When a hafnium-on-zirconium substitution next to a nitrogen-on-oxygen substitution (HfZr–NO) in m-ZrO2 (charge 0, spin 1/2, on the O site with 3 Zr at a mean 2.09 Å, about C1 symmetry, nucleus: Zr with 6 O at 2.04 to 2.27 Å and 1 N at 2.20 Å, 2.2 Å from the atom with the most spin) is calculated with DD-PBE0 on HSE06 geometries (remark: this charge is never the stable one; the isotropic part lacks core polarization), the axial ⁹¹Zr hyperfine coupling b (A∥ = a + 2b) is 0.54 MHz.